Computed values

PET-OMAD-S (machine-learned potential) gives SrGaGeH in P3m1, #156 a C<sub>44</sub> of 36.33 GPa, a VRH Poisson's ratio of 0.224, an isotropic aggregate V<sub>P</sub> of 4.242 km s⁻¹, a polycrystalline transverse sound velocity of 2.529 km s⁻¹ and a θ<sub>D</sub> from elastic constants of 314.9 K.
DFT-PBEsol gives willemite-II silicon nitride in I-43d, #220 a calculated density of 3.462 g/cm³, an average nearest-neighbor distance of 1.748 Å, a lattice parameter a of 6.457 Å and a shortest Si nearest-neighbor distance of 1.748 Å. Experiment gives Si3N4 (P63/m) a density of 3.2 g/cm³ (ceramic, hot-pressed, >95% Si3N4).